Q: What does r2SCAN give for Co2C (space group Pnnm) (-1.5% biaxial strain in the (001) plane)?
A: The longest C–X distance (X = first-shell neighbor) is 1.887 Å and the out-of-plane strain ε_⊥ for the (001) orientation is 1.367 %.